First-principles data

Compound, Space group, Functional, Result
GeIrS, P2_1/c, DFT (r2SCAN), E above hull 0.0 meV/atom; cohesive energy per atom 5.20 eV per atom; calculated density 9.85 g/cm³; energy of formation including the spin-orbit interaction -0.533 eV per atom
Nb2RhZr2, I4/mmm, DFT (r2SCAN), imaginary dielectric function ε2 (interband only) at 3 eV 17; imaginary dielectric function ε2 (interband only) at 5 eV 13
Ti8GeBi2, C2/m, DFT (r2SCAN), magnetisation μ0M 0.058 T; spin polarization P at the Fermi energy -10 %
NiZnZr, P-62m, DFT (r2SCAN), imaginary dielectric function ε2 (interband only) at 3 eV 14; imaginary dielectric function ε2 (interband only) at 5 eV 6.7
Sc6C2NSe3, C2/m, DFT (r2SCAN), principal component of the electric field gradient at the carbon site 0.15 ×10²¹ V/m²; (Vxx − Vyy)/Vzz at the C site 0.02; principal component of the electric field gradient at the nitrogen site 0.02 ×10²¹ V/m²
MgPt2Sc2, P4/mbm, DFT (r2SCAN), ρλ product along the least favorable axis 14.9 ×10⁻¹⁶ Ω m²
AlCo5Sc4, P4/mmm, DFT (r2SCAN), principal component of the electric field gradient at the aluminum site -0.73 ×10²¹ V/m²; (Vxx − Vyy)/Vzz at the Al site 0.00; Al quadrupolar coupling constant CQ (absolute value) 2.59 MHz; highest Al NQR frequency 0.776 MHz
CsCmW2O8, C2/c, DFT (r2SCAN), M_tot 0.00 μB per formula unit